| crystal | system | theory | remark | phonon thermal conductivity at 200 K [W/mK] | phonon thermal conductivity at 400 K [W/mK] | phonon thermal conductivity at 600 K [W/mK] |
|---|---|---|---|---|---|---|
| beta-silicon carbide | Rh_C defect, charge +1, no free-carrier scattering, 1e20 defects/cm³ | HSE06 (partly with r2SCAN force constants) + T-matrix and Boltzmann transport | the same calculation in r2SCAN missed its lab check on dopants that give free carriers; the defect's scattering is probably a little low; may not be converged in the phonon mesh; from a small supercell, whose images affect the defect strongly | 261 | 176 | 132 |